compound; space group; system; method; work function [eV]
intermetallic CoAuIn(11-20) surface; P3m1, no. 156; 8.9 Å thick film; HSEsol; 4.5
intermetallic Ti4NiZn(110) surface; P4/mmm, no. 123; 8.4 Å thick film; PBEsol; 4.1